3C-SiC (F-43m), Cu on C's site, charge +2, 1 unpaired electron, no free-carrier scattering / r2SCAN + T-matrix and Boltzmann transport (remark: this method missed its lab check on dopants that give free carriers; the defect's scattering is probably a little low; leaves out scattering by the defect's spin or reorientation; may not be converged in the phonon mesh; rough, as its electronic state depends on the k-points) / threshold defect concentration (10% decrease in lattice thermal conductivity κ_lat, 300 K): 1.4e+18 cm^-3 / threshold defect concentration (50% decrease in lattice thermal conductivity κ_lat, 300 K): 2.6e+19 cm^-3